Computed values

r²SCAN+rVV10 run on a-SiO2 slab with a surface OH concentration of 4.1 per nm², reaction O-H* + O-GaCl2* → (O)2GaCl* + HCl (later ligand exchange; following O-H* + GaCl3 → O-GaCl2* + HCl; the grafted Ga is bonded to one O and one OH of the surface), 1.45 nm² surface cell (remark: this method missed its lab check on barriers; one patch of a glass that a learned potential made) finished: activation energy = 1.44 eV